1. amorphous InGaZnO4 (cooled at 270 K/ps), O atom (bonded to 2 In, 1 Ga and 1 Zn; 2.78 Å from the defect) at an O vacancy holding one H (charge -1; as H on metal; the missing O was bonded to 1 In and 3 Zn; nearest metals In at 1.6 Å, In at 1.8 Å, Zn at 2.0 Å, Zn at 3.6 Å and In at 3.9 Å): HSE06 on r2SCAN geometries (remark: such values missed their lab check; a learned potential made the glass; metals trap two of the electrons, and in HSE06 such forms are almost never as stable as charge +1; includes a lasting rearrangement of the glass; the sign means little, as η is near 1) ¹⁷O quadrupolar coupling constant C_Q -3.49 MHz